First-principles data

Calculations on CsKNa10As4 (C2/m, #12) with r²SCAN0 (remark: doubtful: it includes the strain energy of another functional's geometry) yield an E_mix (ref. CsNa5As2 and KNa5As2, both Immm) of 2.863 meV/atom.